{"formula": "tetragonal TbAgSe2", "sg": "I41md, #109", "xc": "DFT (r2SCAN)", "remark": "4f levels left out", "spontaneous polarization Ps [μC/cm²]": 10.6, "upper bound on the polarization switching barrier [meV per atom]": 2.9, "upper limit on the depth of the polar energy well [meV per atom]": 2.9, "upper limit of the intrinsic coercive field [MV/cm]": 2.7, "E_nonpolar − E_polar [meV per atom]": 2.9}
{"formula": "rhombohedral YNi2SbO6", "sg": "R3, #146", "xc": "r2SCAN+U", "spontaneous polarization Ps [μC/cm²]": 81.9, "upper bound on the polarization switching barrier [meV per atom]": 205, "upper limit on the depth of the polar energy well [meV per atom]": 61.6, "upper limit of the intrinsic coercive field [MV/cm]": 115, "E_nonpolar − E_polar [meV per atom]": 61.6}